Simulation summary

compound  symmetry  functional  average electron effective mass [m0]
NaAlS2  R3m  r2SCAN  0.46